First-principles data

MACE-MPA-0 (machine-learned potential) gives CoNiPt2Zr4 in No. 6 a formation energy of -0.72 eV per atom. optB88-vdW gives CHfNTi in No. 123 (remark: doubtful: it includes the strain energy of another functional's geometry) a formation energy of -1.58 eV per atom.